{"compound": "Al2Au", "space_group": "Fm-3m", "system": "Sn atom occupying an Al lattice site (SnAl)", "method": "r2SCAN", "remark": "not checked against measurements", "dissolution energy of Sn with elemental bulk Sn and Al as reference states [eV]": 0.81}
{"compound": "amorphous InGaZnO_x (In/Ga/Zn molar ratio 1/3/6)", "system": "O atom (neighbours Ga at 1.82 Å (which has 4 O), Ga at 1.85 Å (4 O), Zn at 2.16 Å (3 O); 2.55 Å from the defect) at an O vacancy holding one H (charge -1; as H on metal; the missing O was bonded to 4 Zn; nearest metals Zn at 1.6 Å, Zn at 1.8 Å, Zn at 1.8 Å, Zn at 2.3 Å and Zn at 3.1 Å)", "method": "r2SCAN", "remark": "not checked against measurements; a learned potential made the glass; metals trap two of the electrons, and in HSE06 such forms are almost never as stable as charge +1; without the cell's charged background, about 0.2 eV higher per unit of positive charge; with the core hole its sign may differ", "O 1s BE shift (initial state only) vs. mean O BE of the defect-free film [eV]": -0.01, "O 1s binding energy shift in the initial-state approximation, relative to the same atom without the defect [eV]": -0.42}
{"compound": "HfZrO4", "space_group": "Pc", "system": "F on O's site next to N on O's site, polar orthorhombic phase, Hf and Zr in alternate (001) planes, charge +1, spin 1/2, on the O site with 1 Hf and 2 Zr at a mean 2.11 Å and the O site with 2 Hf and 1 Zr at a mean 2.11 Å, about C1 symmetry, nucleus: O with 2 Hf at 2.04 to 2.17 Å and 1 Zr at 2.16 Å, 2.63 Å from the atom with the most spin", "method": "PBEsol on HSE06 geometries", "remark": "this charge is never the stable one", "¹⁷O hyperfine coupling (Axx + Ayy + Azz)/3 [MHz]": -14.2, "¹⁷O anisotropic HFCC A_aniso (A∥ = A_iso + 2A_aniso) [MHz]": -10.5, "¹⁷O NQCC [MHz]": 1.50, "N↑ − N↓ in the atom's Voronoi cell [electrons]": 0.066}
{"compound": "TiN(001)/a-SiO2/TiN(001) (+1.7 O/nm²)", "system": "Si atom (bonded to 4 O at 1.58 to 1.69 Å; bonded to the added O; 2.8 Å into the amorphous SiO2 from the electrode's outer plane) at interstitial O (1.8 Å into the amorphous SiO2 from the electrode's outer plane) in a stack", "method": "PBEsol ΔSCF on r²SCAN geometries", "remark": "atoms' shifts narrowly missed their lab check; one small model of the interface; the shift's zero is unsure by a few tenths of an eV; the frozen core made Si's shifts 12% too large in test molecules", "Si 2p core-level shift (CLS) referenced to the average binding energy 3 to 5.5 Å from the metal in amorphous SiO2 with the defect absent [eV]": -0.60, "Si 2p ΔBE, initial-state part (ref. mean line 3–5.5 Å from the metal in defect-free a-SiO2) [eV]": -0.38, "total minus initial-state Si 2p binding-energy shift, both referenced to the average 3–5.5 Å from the metal in amorphous SiO2 without the defect [eV]": -0.22}
{"compound": "sinoite (Si2N2O)", "system": "Ni atom occupying a Si lattice site (NiSi), charge 0, spin 2, about C1 symmetry, nucleus: N with 2 Si at 1.70 Å and 1 Ni at 1.84 Å, 1.84 Å from the atom with the most spin", "method": "HSE06", "isotropic hyperfine parameter A_iso of ¹⁴N [MHz]": 10.8, "nitrogen-14 anisotropic hyperfine parameter (A∥ − a)/2 [MHz]": -2.07, "¹⁴N nuclear quadrupole coupling constant [MHz]": -0.87, "electric field gradient asymmetry parameter": 0.26, "N↑ − N↓ in the atom's Voronoi cell [electrons]": 0.313, "integrated s spin density inside the atomic PAW sphere [electrons]": 0.018}
{"compound": "first transition state in the aqueous cleavage of the Y-O bond of Y(OH)2(H2O)-OSi(OH)3 (a cluster model of a silicate of Y) by F⁻", "system": "3 further explicit waters, etchant at 1 mol/L, a path on which the metal first binds the new group; at this point: Y-F forms", "method": "B3LYP-D4/C-PCM", "unsigned wavenumber of the imaginary mode [cm^-1]": 93}
{"compound": "a-InGaO (In:Ga = 2:1)", "system": "O atom (bonded to 4 In at 2.16 to 2.21 Å), defect-free, quenched sample 8", "method": "r2SCAN", "remark": "such values missed their lab check; a learned potential made the glass", "¹⁷O quadrupole coupling constant (C_Q) [MHz]": -1.98, "quadrupolar asymmetry parameter ηQ": 0.42}
{"compound": "MgO(111) (hydroxylated, initial bridging OH: 13.1 nm⁻², HCl adsorbed: 8.7 nm⁻²)", "system": "0.92 nm² cell", "method": "RPBE//r²SCAN+rVV10", "remark": "a rebuilt layer, which a real surface needn't reach", "ΔE_vac vs. the unmodified surface (referenced to the potential deep in the slab) [eV]": 3.99}
{"compound": "near-interfacial oxygen vacancy in the GeO2/Ge(001) system", "system": "2.7 Å into the amorphous GeO2 from interface 1, at a site bonded to 2 Ge", "method": "HSE06", "remark": "one site in one model; one charge is only metastable; includes a wider rearrangement of the stack; its rebonding leaves an atom further out short of a bond; not converged with the cell's size; this method missed its lab check; includes rebonding", "1D configuration coordinate offset ΔQ, charge states 0/-2 [amu^½ Å]": 26.8}
{"compound": "monoclinic ZrO2", "space_group": "P21/c", "system": "Si on Zr's site next to interstitial O, charge +1, spin 1/2, about C1 symmetry, nucleus: O with 1 Si at 1.78 Å and 2 Zr at 2.10 to 2.22 Å, 2.3 Å from the atom with the most spin", "method": "r²SCAN on HSE06 geometries", "remark": "in a test radical the isotropic part was over 25% off the all-electron value", "¹⁷O hyperfine coupling (Axx + Ayy + Azz)/3 [MHz]": -19.2, "¹⁷O anisotropic HFCC A_aniso (A∥ = A_iso + 2A_aniso) [MHz]": -17.0}
{"compound": "Ru(0001) slab with H adatoms in threefold fcc sites at full monolayer coverage", "system": "Si atom (bonded to H and N, and to 3 Ru of the surface) of intact adsorbed SiH3(NMe2), coverage 0.99 per nm²", "method": "PBEsol ΔSCF on r²SCAN+rVV10 geometries", "remark": "its lab check passed, but had no case like this", "Si 2p3/2 binding energy (referenced to the Fermi level, calibrated to one measured line) [eV]": 100.46}
{"compound": "hydroxylated HfO2(-111) of the monoclinic phase, with 2.3 terminal and 2.3 bridging OH groups per nm²", "system": "reaction O-H* + TiF4 → O-TiF3* + HF (first ligand exchange), 1.31 nm² cell", "method": "RPBE//r²SCAN+rVV10", "remark": "not checked against measurements", "adsorption energy prior to reaction (negative values indicate binding) [eV]": -1.12, "energy of reaction ΔEr (reactants and products both separated) [eV]": -0.54, "energy of the adsorbed products relative to the separated reactants, prior to desorption [eV]": -0.72, "energy cost of releasing the product molecule from the surface into the gas phase [eV]": 0.18}
{"compound": "free-standing α-Ga2O3(10-10) slab (corundum, R-3c) with 10 cation layers", "system": "indexed on a 5.0 × 5.0 × 13.4 Å cell, with 7 H2O taken up on each face per 67 Å² cell", "method": "r²SCAN+rVV10", "remark": "not checked against measurements", "surface stress component parallel to the 4.99 Å lattice vector (positive = tensile) [N/m]": -0.07, "surface stress in the in-plane direction orthogonal to the 4.99 Å edge of the surface cell (positive values tensile) [N/m]": -2.70, "magnitude of the surface shear stress along the 4.99 Å cell edge [N/m]": 0.07}
{"compound": "otherwise H-passivated Si(001)-(2×1) surface", "system": "band of the umbrella of SiH3 bonded to C (one mode per cell) at the reacting site after the step Si2H6(g) → SiH3* + SiH3* (at the two atoms of one dimer (bare Si and bare C)), 2.4 nm² cell", "method": "PBEsol", "remark": "not checked against measurements; the product may have lower forms", "IR intensity per cell with the field normal to the surface [km/mol]": 48}
{"compound": "OH-terminated amorphous InGaZnO4 (6.9 OH nm⁻²)", "system": "band of the antisymmetric Sn-C stretch of CH3 bonded to Sn (2 modes per cell) at the reacting site before the step O-SnMe3* + H2O → O-SnMe2(OH)* + CH4 (earlier: SnMe4 binds at O-H and loses Me as CH4), 1.2 nm² cell", "method": "rev-vdW-DF2", "remark": "such values missed their lab check in r2SCAN+rVV10; one small patch, and a learned potential made the glass", "ω_harm (intensity-weighted mean) [cm^-1]": 515}
{"compound": "wurtzite AlN", "space_group": "P63mc", "system": "Ga on Al's site next to interstitial N, charge +1, Cs symmetry, atom: the defect's N, with 1 N, 1 Al and 1 Ga as neighbours", "method": "r2SCAN", "Einstein wavenumber ν̃_E in the stiffest direction with the remaining atoms held fixed [cm^-1]": 1118, "middle principal Einstein frequency of the atom with the rest of the lattice held fixed [cm^-1]": 608, "Einstein wavenumber along the softest principal axis (all other atoms fixed) [cm^-1]": 258}
{"compound": "the aqueous cleavage of the Sn-N bond of Sn(OH)3-NHSn(OH)3 (a cluster model of the oxidised surface of a nitride of Sn) by acid hydrolysis with H3O⁺", "system": "3 further explicit waters, etchant at 1 mol/L, hydrolysis", "method": "LC-ωPBE-D3(BJ)/SMD//B3LYP-D4", "remark": "this method missed its lab check; rough, as its top isn't a saddle; the metal has fewer neighbors than in many solids, so may react far more easily than its film; the metal may hold too few waters; ωB97M-V's barriers on metals are below measured ones; forms with a further bridge, which can be much lower, were left out", "ΔG‡(25 °C, largest rise from reactants or any earlier minimum) [kJ/mol]": 66.7, "log₁₀(k_TST/s⁻¹) per bond (25 °C, [etchant] = 1 M)": 1.1}
{"compound": "an In dangling bond (backed by two P and one O) near the interface of Al2O3 on In-terminated InP(001)", "system": "0.4 Å into the InP from interface 2, the lower cation-terminated (001) face of InP against Al2O3, total charge +1, reaction: In-H + H in a bond of the channel → bare In + H2", "method": "r2SCAN", "remark": "one path at one site in one model; the bonds that change differ from those named; the reactants have a lower arrangement; only H's modes are counted; not checked against measurements", "zero-point vibrational energy (ZPVE) correction to the forward barrier height, with H [eV]": -0.110, "ZPE correction to the forward barrier (D) [eV]": -0.078, "ZPVE correction to the reverse reaction barrier with H [eV]": -0.115, "zero-point energy correction to the reverse barrier for deuterium [eV]": -0.082, "ZPE correction to ΔE_rxn with ordinary hydrogen (protium) [eV]": 0.005, "zero-point energy correction to the reaction energy, with deuterium [eV]": 0.004}
{"compound": "solid Fe(C8H14NO)2 (C8H14NO has SMILES CC([O-])=CC(C)=NC(C)C)", "system": "molecular crystal, space group Iba2, 4 formula units per primitive cell", "method": "r²SCAN-D4//rev-vdW-DF2", "remark": "the same calculation in rev-vdW-DF2 missed its lab check on differences between like compounds; melting and decomposition are ignored; this method overstates metal-organics' vapor pressures, on average over tenfold", "base-10 logarithm of the vapor pressure in Pa at 25 °C": -3.7, "base-10 logarithm of the vapor pressure in Pa at 125 °C": 1.8, "base-10 logarithm of the vapor pressure in Pa at 175 °C": 3.6, "base-10 logarithm of the vapor pressure in Pa at 225 °C": 5.0, "sublimation temperature at 1 Torr vapor pressure [K]": 407}
{"compound": "(Nd, Al) co-substituted perovskite SrTiO3 (6 Nd on Sr sites and 6 Al on Ti sites per 8 formula units)", "system": "one quasi-random cell, stress-free, space group Amm2, pseudocubic axes a ≤ b ≤ c", "method": "PBEsol", "remark": "the same calculation in PBEsol on the r2SCAN+rVV10 structure missed its lab check", "ε∞ along a": 4.90, "clamped-ion permittivity along the b axis": 4.90, "ε∞ along c": 4.90}
{"compound": "O-site vacancy in 1:5 Ga:Zn amorphous oxide (cation atomic ratio)", "system": "150-atom sample no. 6, Fermi level at the conduction band minimum, against ½O2", "method": "HSE06 (relaxed in HSE06)", "remark": "a learned potential made the glass; not checked against measurements", "minimum formation energy among the sites for charge +2 [eV]": 2.27}
{"compound": "amorphous InGaZnO_x (In/Ga/Zn molar ratio 2/1/2)", "system": "metal with a share of the trapped electrons at an O vacancy (charge 0)", "method": "LAK on r²SCAN geometries", "remark": "such values missed their lab check; a learned potential made the glass; some sites may ionize in a larger cell; some sites include a lasting rearrangement of the glass", "mean absolute ⁶⁷Zn quadrupolar coupling constant C_Q over 12 sites where that atom is Zn [MHz]": 26.5, "⁶⁷Zn C_Q magnitude (min of 12 Zn sites) [MHz]": 11.8, "⁶⁷Zn C_Q magnitude (max of 12 Zn sites) [MHz]": 49.5, "1σ dispersion in the magnitude of C_Q (e²qQ/h) for ⁶⁷Zn over 12 zinc sites [MHz]": 12.0, "mean abs(C_Q) of ⁷¹Ga for 16 sites with Ga as that atom [MHz]": 19.7, "lowest absolute value of e²qQ/h (C_Q) for ⁷¹Ga among 16 such sites occupied by gallium [MHz]": 11.0}
{"compound": "rutile TiO2 with 1 In for Ti and 1 Ta for Ti in 16 formula units", "system": "lowest arrangement found, stress-free, space group Cm", "method": "PBEsol", "remark": "not checked against measurements; the rutile cell can't hold a distortion that may lower it", "lowest Γ-point optical phonon frequency (48-atom cell, no LO-TO splitting) [cm^-1]": 41, "Gamma-point frequency of the top optical branch (48-atom cell, nonanalytic term omitted) [cm^-1]": 822}
{"compound": "solid C15H30N3O6Sb (SMILES CCN(CC)C(=O)[O][Sb]([O]C(=O)N(CC)CC)[O]C(=O)N(CC)CC)", "system": "molecular crystal, space group R-3, 2 formula units per primitive cell", "method": "r²SCAN+rVV10//rev-vdW-DF2", "remark": "the same calculation in rev-vdW-DF2 missed its lab check on differences between like compounds; melting and decomposition are ignored", "base-10 logarithm of the vapor pressure in Pa at 25 °C": -10.9, "base-10 logarithm of the vapor pressure in Pa at 150 °C": -1.2, "base-10 logarithm of the vapor pressure in Pa at 200 °C": 1.2, "base-10 logarithm of the vapor pressure in Pa at 250 °C": 3.2, "sublimation temperature at 1 Torr vapor pressure [K]": 495}